Compound & Space group & System & Theory & Remark & Result & measured \\
\hline
SrCaPtAl & R3m, rhombohedral & - & GGA-PBEsol & - & N(E) within ~0.2 eV of E$_F$ 0.764 states/eV per atom; Fermi-surface average of v$_F$ 4.313 10⁵ m/s; Voigt–Reuss–Hill shear modulus 7.88 GPa; E$_{Hill}$ 21.64 GPa; elastic constant C$_{11}$ 59.23 GPa; elastic constant C$_{12}$ 42.76 GPa & - \\
Pd2AuCu3 & P4/mmm & - & HSE & - & N(E) within ~0.2 eV of E$_F$ 0.193 states/eV per atom & - \\
YScSe$_2$ & R3m, rhombohedral & - & WC & - & N(E) within ~0.2 eV of E$_F$ 0.347 states/eV per atom; Fermi-surface average of v$_F$ 2.827 10⁵ m/s & - \\
Mg$_2$NiCu & P4/mmm, tetragonal & - & GGA-PBEsol & - & N(E) within ~0.2 eV of E$_F$ 0.462 states/eV per atom; Fermi-surface average of v$_F$ 6.296 10⁵ m/s; Voigt–Reuss–Hill shear modulus 36.13 GPa; E$_{Hill}$ 95.11 GPa; elastic constant C$_{11}$ 104.2 GPa; elastic constant C$_{12}$ 77.22 GPa & - \\
MgYFe$_4$ & F$\bar{4}$3m, cubic & - & HSE12s & - & N(E) within ~0.2 eV of E$_F$ 0.593 states/eV per atom; spin polarisation near the Fermi level -43.03 %; maximum atom-resolved spin moment 3.385 Bohr magnetons & - \\
SiGe$_4$C & P3m1, trigonal & +2.25% [1$\bar{1}$00] uniaxial strain, lateral dimensions fixed & r²SCAN & - & N(E) within ~0.2 eV of E$_F$ 0.073 states/eV per atom; E$_{strain}$ 4.656 meV atom⁻¹; uniaxial stress σ (positive in tension) 3.472 GPa & - \\
VRh$_2$Ir & P4/mmm, tetragonal & - & OFR2 & - & N(E) within ~0.2 eV of E$_F$ 0.537 states/eV per atom; Fermi-surface average of v$_F$ 5.051 10⁵ m/s & - \\
InGa$_3$P$_3$Bi & R3m, rhombohedral & - & r2SCAN+SOC & - & N(E) within ~0.2 eV of E$_F$ 0.064 states/eV per atom & - \\
Cu3Si & Pm-3m & - & mBEEF & - & N(E) within ~0.2 eV of E$_F$ 0.273 states/eV per atom; Fermi-surface average of v$_F$ 10.22 10⁵ m/s & - \\
Cd$_3$Pt$_4$Cu & I4/mmm, tetragonal & - & optB86b-vdW & - & N(E) within ~0.2 eV of E$_F$ 0.304 states/eV per atom & - \\
LiPd$_2$Sn & Fm$\bar{3}$m, cubic & - & GGA-PBEsol & - & N(E) within ~0.2 eV of E$_F$ 0.398 states/eV per atom; Fermi-surface average of v$_F$ 8.644 10⁵ m/s & - \\
Mn2YSi2 & I4/mmm, tetragonal & lattice parameters set to ScMn2Si2 values & mBEEF & - & N(E) within ~0.2 eV of E$_F$ 0.513 states/eV per atom; spin polarisation near the Fermi level -33.04 %; maximum atom-resolved spin moment 2.314 Bohr magnetons & unstrained Mn2YSi2 (I4/mmm): ordered moment 2.4 μB (for Mn) \\
VMoSSe3 & P3m1 & on the lattice of TaMoSSe3 & r2SCAN+D3(BJ) & - & N(E) within ~0.2 eV of E$_F$ 0.107 states/eV per atom; spin polarisation near the Fermi level -10.97 %; maximum atom-resolved spin moment 1.119 Bohr magnetons & - \\
Hf$_2$V$_2$CN$_2$ & Imm2, orthorhombic & - & r2SCAN+SOC & - & N(E) within ~0.2 eV of E$_F$ 0.535 states/eV per atom & - \\
MoAlSi & Fdd2, orthorhombic & - & HSE & - & N(E) within ~0.2 eV of E$_F$ 0.399 states/eV per atom; Voigt–Reuss–Hill shear modulus 125.6 GPa; E$_{Hill}$ 310.7 GPa; ν$_{VRH}$ 0.237; v$_L$ (polycrystal) 7.829 km s⁻¹; shear sound speed (polycrystalline) 4.597 km s⁻¹ & - \\
Nb$_2$V$_3$Fe & R$\bar{3}$m, rhombohedral & (0001) in-plane biaxial strain of +1.5% & LDA & - & N(E) within ~0.2 eV of E$_F$ 0.979 states/eV per atom & - \\
MoPtNi$_2$ & I4/mmm, tetragonal & - & rev-vdW-DF2 & - & N(E) within ~0.2 eV of E$_F$ 0.820 states/eV per atom; Fermi-surface average of v$_F$ 3.445 10⁵ m/s & - \\
Hf$_2$PbC & P6$_3$/mmc, hexagonal & under biaxial strain of +1.5% in the (0001) plane, other dimensions fixed & HSE & - & N(E) within ~0.2 eV of E$_F$ 0.323 states/eV per atom; E$_{strain}$ 8.764 meV atom⁻¹; half-trace of the in-plane stress tensor (compression negative) 4.979 GPa & - \\
Mn$_4$Al$_3$Si & P4/mmm, tetragonal & (001) in-plane biaxial strain of +1.5% & PBEsol+SOC & - & N(E) within ~0.2 eV of E$_F$ 0.848 states/eV per atom; maximum atom-resolved spin moment 1.941 Bohr magnetons; highest atom-resolved orbital moment m$_L$ in absolute value 0.048 Bohr magnetons & - \\
Mg2Y & Fd-3m & - & r²SCAN & doubtful & N(E) within ~0.2 eV of E$_F$ 0.898 states/eV per atom & - \\
BaAs$_2$InS$_4$ & I222, orthorhombic & - & r²SCAN & - & N(E) within ~0.2 eV of E$_F$ 0.206 states/eV per atom & - \\
Mo5Ru3 & P4/mmm & - & TASK & - & N(E) within ~0.2 eV of E$_F$ 1.109 states/eV per atom & - \\
Ba$_2$MnZn$_2$As$_2$O$_2$ & I4/mmm, tetragonal & (001) in-plane biaxial strain of +0.5% & HSE & - & N(E) within ~0.2 eV of E$_F$ 0.032 states/eV per atom; spin polarisation near the Fermi level 53.44 %; maximum atom-resolved spin moment 4.323 Bohr magnetons; E$_{strain}$ 0.522 meV atom⁻¹; half-trace of the in-plane stress tensor (compression negative) 0.844 GPa & - \\
TaSb$_2$ & Immm, orthorhombic & - & MVS & - & N(E) within ~0.2 eV of E$_F$ 0.671 states/eV per atom & - \\
ZrAuZn$_4$ & P6/mmm, hexagonal & - & r2SCAN+SOC & - & N(E) within ~0.2 eV of E$_F$ 0.383 states/eV per atom & - \\
alpha-VIr & Cmmm & - & WC & - & N(E) within ~0.2 eV of E$_F$ 0.645 states/eV per atom; Fermi-surface average of v$_F$ 2.789 10⁵ m/s & - \\
Hf$_2$PdNi$_3$Al$_2$ & P$\bar{4}$m2, tetragonal & - & r²SCAN & - & N(E) within ~0.2 eV of E$_F$ 0.641 states/eV per atom & - \\
InBi & P4/nmm, tetragonal & under biaxial strain of +2.4% in the (001) plane, other dimensions fixed & r2SCAN-L & doubtful & N(E) within ~0.2 eV of E$_F$ 0.350 states/eV per atom & - \\
HfGaAl & Pmma, orthorhombic & - & v2-sregTM & - & N(E) within ~0.2 eV of E$_F$ 0.422 states/eV per atom & - \\
Y$_3$O & R$\bar{3}$c, rhombohedral & - & r2SCAN+SOC & - & N(E) within ~0.2 eV of E$_F$ 0.971 states/eV per atom & - \\
PdAu$_2$ & C2/m, monoclinic & - & vdW-DF3-opt1 & - & N(E) within ~0.2 eV of E$_F$ 0.367 states/eV per atom & - \\
Cu3Au-type PtCu$_3$ & - & +2% axial strain in the [110] direction & BLYP & - & N(E) within ~0.2 eV of E$_F$ 0.419 states/eV per atom; Fermi-surface average of v$_F$ 6.250 10⁵ m/s; E$_{strain}$ 1.619 meV atom⁻¹; uniaxial stress σ (positive in tension) 1.975 GPa & - \\